Computed values

[DFT (PBE)] Heusler AlFe2Mn [Fm-3m, cubic]: Fermi-surface average of vF = 1.296 10⁵ m/s, highest spin magnetic moment among all atomic sites = 2.267 μB
[MACE-MPA-0 (machine-learned potential)] Cu5Zn [P-3m1, trigonal], +1.2% biaxial strain in the (11-20) plane: total energy per atom referenced to zero strain = 2.358 meV per atom, mean in-plane normal stress in the tension-positive convention = 2.517 GPa